## Y3LaO6 [#156], (11-20) face, d_slab = 3.7 Å
HSE06+D3(BJ) results
theoretical electronic band gap: 3.99 eV

## Cr2Tl [I4/mmm], (100) surface, 7.6 Å film
r2SCAN results
remark: doubtful
workfunction: 3.97 eV

## GaInSe2 [#187], Hg-for-In substitution (Hg_In), 1-in-8 replacement
PBE+D3(BJ) results
a-axis length: 3.915 Å
lattice constant c: 15.93 Å
mean distance between the dopant and its 4 nearest neighbours: 2.698 Å
volumetric strain based on volume per atom: -1.301 %

## H2MnO2, sheet
HSE06 results
E_vac − E_CBM: 1.37 eV

## NaBS2 [P21/c]
HSE06 results
theoretical minimum direct energy gap: 3.116 eV

## AlGaAs2 [#156]
PBEsol results
formation energy from the elements: -0.36 eV/atom

## rocksalt cadmium oxide, Li-for-Cd substitution (Li_Cd), 1-in-16 replacement
PBEsol results
substitution energy: -0.21 eV

## tin disulfide [#122], neutral H at an interstitial site (H_i), tin-rich, 30 atoms/cell
AM05 results
remark: doubtful: it includes the strain energy of another functional's geometry
energy of formation: 0.67 eV

## GaScO3 [#148]
r2SCAN results
remark: doubtful: it includes the strain energy of another functional's geometry
E_mix (ref. Ga2O3 and Sc2O3, both R-3): -1.894 meV per atom

## CaMgGe [F-43m]
r2SCAN results
mean atomic volume: 25.7 A^3/atom

## PbBaGe2 [#12]
r2SCAN results
formation energy from the elements: -0.30 eV/atom

## Ca3SrAs2H2 [#69]
MACE-MPA-0 (machine-learned potential) results
bulk elastic modulus: 48 GPa

## Pd2LiSb [#225], (110) face, d_slab = 4.5 Å
r2SCAN results
mean density of states in a window of roughly ±0.2 eV centred on E_F: 0.464 states/eV per atom

## fcc cobalt, Mn at a substitutional site (Mn_Co), 12.5% Mn doping
PBE results
mean density of states in a window of roughly ±0.4 eV centred on E_F: 1.296 states/eV per atom
spin polarization near E_F: -38.77 %
total spin moment per cell: 13.97 μB
maximum local spin moment: 2.694 μB

## zincblende boron arsenide, (110) face, d_slab = 5.1 Å
r2SCAN results
workfunction: 5.70 eV

## SnZrHf2O8 [#6]
LDA results
theoretical electronic band gap: 2.79 eV